Computed values

formula & system & theory & remark & ⁶⁷Zn quadrupolar coupling constant C_Q [MHz] \\
\hline
amorphous InGaZnO$_{4}$ quenched at 3 K/ps & Zn atom (bonded to 4 O; 2.85 Å from the defect) at interstitial H (charge +1; as a hydroxyl; nearest metals Zn at 2.5 Å, Zn at 2.6 Å, In at 2.7 Å, Zn at 2.9 Å and Zn at 3.0 Å) & HSE06 on r²SCAN geometries & such values missed their lab check; a learned potential made the glass & 27.9 \\